First-principles data

a (110)-oriented K₆Co₂O₅ surface (space group P4₂/mnm, No. 136) (K termination above K₆Co₂O₆, from the bulk band edges) was studied in r2SCAN+U, where its E_vac − E_VBM equals 2.17 eV.